Computed values

[DFT-r2SCAN] single Ir interstitial in a-C:H with 36% H content, charge state q = +1, lowest-energy site per supercell, averaged over supercells (remark: the glass is a bond-switching model; charge or spin leaves the guest in some cells): QB(Ir) = 0.43 e, total spin magnetic moment = 0.0 Bohr magnetons
[DFT-r2SCAN] interstitial Ir in amorphous Zr2Al2O7, charge state q = +2, lowest-energy site per supercell, averaged over supercells (remark: a learned potential made the glass): QB(Ir) = 0.93 e, total spin magnetic moment = 1 Bohr magnetons
[DFT-r2SCAN] zirconium disilicide in Cmcm, No. 63, Ir diffusion via vacancies, substitutional on the Si site, bound to V_Si, lattice parameters c < a < b: Bader charge on Ir in the most stable configuration = -1.34 e, magnetic moment of Ir in the lowest-energy state = 0 Bohr magnetons, defect-induced volume change upon relaxation, lowest-energy state = -3.0 Å³, shortest Ir–Si interatomic distance in the most stable configuration = 2.51 Å, shortest Ir–Zr interatomic distance in the most stable configuration = 2.82 Å
[DFT-r2SCAN] interstitial Ir in amorphous TiSi2O6, charge state q = +1, lowest-energy site per supercell, averaged over supercells (remark: a learned potential made the glass): QB(Ir) = 0.68 e, total spin magnetic moment = 0.0 Bohr magnetons